Calculated properties

| crystal | space group | measured | method | result |
|---|---|---|---|---|
| PuYSrO6 | P-31c, No. 163 | - | r²SCAN | magnetic moment on the plutonium atom 1.16 Bohr magnetons; magnetic moment on the oxygen atom -0.06 Bohr magnetons |
| WK3Rb2O6 | C2/m, No. 12 | - | r²SCAN | magnetic moment on the tungsten atom -0.04 Bohr magnetons |
| Mn2RuPt9 | P4/mmm | - | r²SCAN | magnetic moment on the manganese atom 4.13 Bohr magnetons; magnetic moment on the ruthenium atom 2.20 Bohr magnetons |
| Ni7Fe2 | P-31m, No. 162 | - | r²SCAN | magnetic moment on the iron atom 2.99 Bohr magnetons |
| IrCu5 | C2/m | - | r²SCAN | magnetic moment on the iridium atom 0.35 Bohr magnetons |
| La8CoRh2Pt | P2/m | - | r²SCAN | magnetic moment on the cobalt atom 0.16 Bohr magnetons |
| Rb2Cu(H2P2O7)2·2H2O | P-1, No. 2 | - | r2SCAN+U | magnetic moment on the copper atom 0.79 Bohr magnetons |
| YbFe2Si2 | I4/mmm | ordered moment = 2 μB (for Yb, Mössbauer) | r²SCAN | magnetic moment on the ytterbium atom -0.38 Bohr magnetons; magnetic moment on the iron atom 2.46 Bohr magnetons; magnetic moment on the silicon atom -0.08 Bohr magnetons |